Calculated properties

monoclinic HfO$_2$ in P2$_1$/c, N on the O site, on the O site with 3 Hf neighbours at a mean 2.08 Å, net spin 0 μB at charge +3 and 1 μB at charge +2, in a metastable form at charge +2 by r2SCAN meta-GGA (remark: one charge is never the lowest (negative U); a lower electronic state was found; the carrier changes its orbital on the way; one vibration describes it poorly; from an extrapolated curve; such barriers missed their lab check, and real ones can be far lower) => classical electron-capture energy barrier from the crossing of the configuration-coordinate curves, initial charge +3 0.00 eV
4H-SiC, interstitial C, net spin 2 μB at charge 0 and 1 μB at charge -1, in a metastable form at charge -1 by r2SCAN meta-GGA (remark: the spin is unsure; such barriers missed their lab check, and real ones can be far lower) => classical electron-capture energy barrier from the crossing of the configuration-coordinate curves, initial charge 0 0.01 eV, Marcus barrier for conduction-band electron capture by the 0 charge state 0.01 eV
diamond cubic Si in Fd$\bar{3}$m, pair made of a N interstitial and Sb at a substitutional site, net spin 0 μB at charge +2 and 1 μB at charge +1 by r2SCAN meta-GGA (remark: one charge would lose its carrier to a band; such barriers missed their lab check, and real ones can be far lower) => hole capture barrier E$_b$ (classical, CCD, initial charge state q = +1) 0.09 eV, Marcus barrier height for hole trapping at the defect with charge +1 0.09 eV
wurtzite GaN in P63mc, interstitial Pt, net spin 1 μB at charge +1 and 0 μB at charge 0 by r2SCAN meta-GGA (remark: such barriers missed their lab check, and real ones can be far lower) => classical electron-capture energy barrier from the crossing of the configuration-coordinate curves, initial charge +1 0.66 eV, Marcus barrier for conduction-band electron capture by the +1 charge state 0.63 eV, Marcus barrier height for hole trapping at the defect with charge 0 0.02 eV
InGaZnO$_4$ in P2/m, pair made of a vacancy on the In sublattice and Li on the Zn site, with its cations ordered, on the In site with 6 O neighbours at a mean 2.19 Å, net spin 2 μB at charge 0 and 1 μB at charge -1 by DD-r²SCAN (remark: the same atoms are lower as another defect; from an extrapolated curve; such barriers missed their lab check, and real ones can be far lower) => classical electron-capture energy barrier from the crossing of the configuration-coordinate curves, initial charge 0 0.22 eV, hole capture barrier E$_b$ (classical, CCD, initial charge state q = -1) 0.08 eV
ordered Hf$_{0.5}$Zr$_{0.5}$O$_2$ in Pc, W on the Hf site, net spin 1 μB at charge -5 and 0 μB at charge -6 by r2SCAN meta-GGA (remark: one charge is never the lowest (negative U); the same atoms are lower as another defect; an unsure charge correction; one charge would lose its carrier to a band; the carrier changes its orbital on the way; such barriers missed their lab check, and real ones can be far lower) => classical electron-capture energy barrier from the crossing of the configuration-coordinate curves, initial charge -5 0.44 eV
β-Si$_3$N$_4$, pair made of a H interstitial and B on the Si site, net spin 1 μB at charge -1 and 0 μB at charge -2, in a metastable form at charge -2 by HISS (remark: one charge is never the lowest (negative U); it has rearranged away from the named sites; the pair isn't bound at some charges; one vibration describes it poorly; such barriers missed their lab check, and real ones can be far lower) => classical electron-capture energy barrier from the crossing of the configuration-coordinate curves, initial charge -1 0.75 eV, Marcus barrier for conduction-band electron capture by the -1 charge state 0.06 eV, Marcus barrier height for hole trapping at the defect with charge -2 0.38 eV
monoclinic ZrO2 in P21/c, Ge on Zr's site, net spin 0 μB at charge 0 and 1 μB at charge -1 by r2SCAN meta-GGA (remark: one charge is never the lowest (negative U); from an extrapolated curve; such barriers missed their lab check, and real ones can be far lower) => classical electron-capture energy barrier from the crossing of the configuration-coordinate curves, initial charge 0 0.08 eV, Marcus barrier for conduction-band electron capture by the 0 charge state 0.07 eV
beta-Ga$_2$O$_3$, As on the O site, on the O site with 3 Ga neighbours at a mean 1.91 Å, net spin 0 μB at charge +3 and 1 μB at charge +2, in a metastable form at charge +3 by DD-r²SCAN (remark: it has rearranged away from the named sites; a lower electronic state was found; one charge is never the lowest (negative U); the carrier changes its orbital on the way; from an extrapolated curve; such barriers missed their lab check, and real ones can be far lower) => classical electron-capture energy barrier from the crossing of the configuration-coordinate curves, initial charge +3 0.02 eV
corundum (Al$_2$O$_3$), interstitial O, net spin 0 μB at charge 0 and 1 μB at charge -1 by DD-r²SCAN (remark: a lower electronic state was found; one charge is never the lowest (negative U); from an extrapolated curve; such barriers missed their lab check, and real ones can be far lower) => classical electron-capture energy barrier from the crossing of the configuration-coordinate curves, initial charge 0 0.01 eV, Marcus barrier for conduction-band electron capture by the 0 charge state 0.00 eV, Marcus barrier height for hole trapping at the defect with charge -1 0.14 eV
Ge-I, Bi-vacancy complex, net spin 2 μB at charge -1 and 1 μB at charge -2 by HSE06 hybrid DFT (remark: the spin is unsure; depends on the cell's size; from an extrapolated curve; such barriers missed their lab check, and real ones can be far lower) => hole capture barrier E$_b$ (classical, CCD, initial charge state q = -2) 0.94 eV
alpha-quartz SiO$_2$, vanadium on the Si site, net spin 0 μB at charge +1 and 1 μB at charge 0 by r2SCAN meta-GGA (remark: from an extrapolated curve; such barriers missed their lab check, and real ones can be far lower) => classical electron-capture energy barrier from the crossing of the configuration-coordinate curves, initial charge +1 1.79 eV